{"compound": "Ga dangling bond back-bonded to three N atoms near the Al2O3/Al0.25Ga0.75N(0001) interface", "system": "0.9 Å into the Al0.25Ga0.75N from interface 1, the Ga face, (0001), of Al0.25Ga0.75N against Al2O3, total charge 0, reaction: Ga-H + H2O → Ga-OH + H2", "method": "HISS", "remark": "one path at one site in one model; not checked against measurements", "energy of the initial state with respect to a lone neutral passivated site and a free H2O molecule [eV]": 0.68, "energy of the transition state with respect to a lone neutral passivated site and a free H2O molecule [eV]": 1.52}
{"compound": "Si4O5N2 on Si(001)", "system": "Si dangling bond (backed by three Si, a model of the Pb1 centre) near the interface, 1.0 Å into the Si from interface 2, total charge 0, reaction: among the atoms of Si-F + H2O, a step that breaks Si-F and Si-O and forms Si-O and Si-F", "method": "HSE06", "remark": "one path at one site in one model; not checked against measurements", "energy of the initial state with respect to a lone neutral passivated site and a free H2O molecule [eV]": -0.11, "FS energy vs. lone neutral passivated center and H2O(g) [eV]": 0.74}
{"compound": "C dangling bond back-bonded to three Si atoms near the interface of SiO2 on the polar (0001) and (000-1) faces of 4H-SiC", "system": "0.8 Å into the 4H-SiC from interface 2, the C face, (000-1), of 4H-SiC against SiO2, total charge 0, reaction: C-F + H2O → C-OH + HF", "method": "r²SCAN+rVV10", "remark": "one path at one site in one model; an end point may not be fully relaxed; the reactants have a lower arrangement; not checked against measurements", "energy of the initial state with respect to a lone neutral passivated site and a free H2O molecule [eV]": -0.38}
{"compound": "SiO2/Si(001) interface", "system": "Si dangling bond (backed by three Si, a model of the Pb1 centre) near the interface, 0.6 Å into the Si from interface 2, total charge 0, reaction: Si-H + H2O → Si-OH + H2", "method": "r²SCAN+rVV10", "remark": "one path at one site in one model; not checked against measurements", "energy of the initial state with respect to a lone neutral passivated site and a free H2O molecule [eV]": -0.24, "energy of the transition state with respect to a lone neutral passivated site and a free H2O molecule [eV]": 1.26}
{"compound": "Si dangling bond with two Si and one O back bonds near the interface of Si(001) with a HfO2/SiO2 stack", "system": "0.6 Å into the Si from interface 1, the upper (001) face of Si against SiO2, total charge 0, reaction: Si-F + H2O → Si-OH + HF", "method": "r²SCAN+rVV10", "remark": "one path at one site in one model; not checked against measurements", "energy of the initial state with respect to a lone neutral passivated site and a free H2O molecule [eV]": 0.78, "energy of the transition state with respect to a lone neutral passivated site and a free H2O molecule [eV]": 1.98, "FS energy vs. lone neutral passivated center and H2O(g) [eV]": -0.74}
{"compound": "near-interface trivalent germanium (two Ge back bonds, one O back bond), GeO2 on Ge(001)", "system": "0.9 Å into the Ge from interface 1, total charge 0, reaction: Ge-H + H2O → Ge-OH + H2", "method": "RPBE", "remark": "one path at one site in one model; an end point may not be fully relaxed; the path dips below its start; not checked against measurements", "energy of the initial state with respect to a lone neutral passivated site and a free H2O molecule [eV]": 1.05}
{"compound": "SiO2/Si0.75Ge0.25(001) strained to Si", "system": "Si dangling bond (backed by two Si and one Ge, a centre of the Pb family) near the interface, 0.9 Å into the Si0.75Ge0.25 from interface 1, total charge 0, reaction: Si-Cl + H2O → Si-OH + HCl", "method": "r²SCAN+rVV10", "remark": "one path at one site in one model; not checked against measurements", "energy of the initial state with respect to a lone neutral passivated site and a free H2O molecule [eV]": -0.14, "energy of the transition state with respect to a lone neutral passivated site and a free H2O molecule [eV]": 0.53, "FS energy vs. lone neutral passivated center and H2O(g) [eV]": 0.35}
{"compound": "near-interface As dangling bond backed by Al, Ga and In (one each) in an Al2O3 on As-terminated In0.5Ga0.5As(001) stack", "system": "1.0 Å into the In0.5Ga0.5As from interface 2, the lower As-terminated (001) face of In0.5Ga0.5As against Al2O3, total charge 0, reaction: As-H + H2O → As-OH + H2", "method": "HISS", "remark": "one path at one site in one model; an end point may not be fully relaxed; the path dips below its start; not checked against measurements", "energy of the initial state with respect to a lone neutral passivated site and a free H2O molecule [eV]": -0.06}